formula; space group; theory; reflectance dip wavelength [nm]; reflectivity at the dip [%]
ZrTi2Rh3; P4/mmm; DFT-r2SCAN; 460; 45
Sr3Cu2Au4; C2/m; DFT-r2SCAN; 700; 44
UPH; #187; DFT-r2SCAN; 530; 38
ditungsten nitride (W2N); #194; DFT-r2SCAN; 430; 40
Mg3Pt12Sn; #123; DFT-r2SCAN; 740; 60
Hf2ReRh; #225; DFT-r2SCAN; 460; 43
MgAgZn3; P21/m; DFT-r2SCAN; 600; 71
Ba4SI4; C2/m; r2SCAN+rVV10; 570; 4
Zn2Ga; Pnma; DFT-r2SCAN; 700; 67
NaRh2O4; #62; DFT-r2SCAN; 700; 20
HfPd2Pt; #63; DFT-r2SCAN; 700; 51
Sr2Pt2In3Sn; Cm; DFT-r2SCAN; 520; 49
BiGaSbO6; #163; DFT-r2SCAN; 410; 8
CaIrAlSi2; #119; DFT-r2SCAN; 670; 45
Sc2OsIr; #225; DFT-r2SCAN; 450; 40
Ag4InBi; F-43m; DFT-r2SCAN; 650; 61